compound	symmetry	functional	long-wavelength index of refraction	optical dielectric constant	index of refraction at 589 nm	optical anisotropy Δn in the long-wavelength limit	Δn at 589 nm	Abbe coefficient
AgBiSF2	Cmcm	r²SCAN shifted to the HSE06 gap + SOC	2.27	5.15	2.40	0.205	0.284	12